DFT results

We ran WC on Se substituting for As (site 1 of 2) in Ga5PAs4 in Cm (1 in 12) (remark: doubtful: it includes the strain energy of another functional's geometry) and found that its ΔE<sub>sub</sub> is 0.33 eV. We ran PET-MAD-S 1.6 (machine-learned potential) on an As<sub>Pb</sub> center in Sn<sub>2</sub>PbSi in P2<sub>1</sub>/m (on 1 of 8 sublattice sites) and found that its ΔE<sub>sub</sub> is -0.23 eV. When SnSi<sub>3</sub>S<sub>4</sub>Se<sub>4</sub> in P1 is calculated with PBE0@PBE, the computed band gap is 3.35 eV. We ran MACE-MPA-0 (machine-learned potential) on NaLi<sub>3</sub>TiSe<sub>4</sub> in P-43m and found that its incompressibility is 24 GPa.